Simulation summary

With r2SCAN, we obtain for GaPtLa (Pnma) a quadrupole coupling size (Ga) of 19.5 MHz and a highest NQR line (Ga) of 10.3 MHz.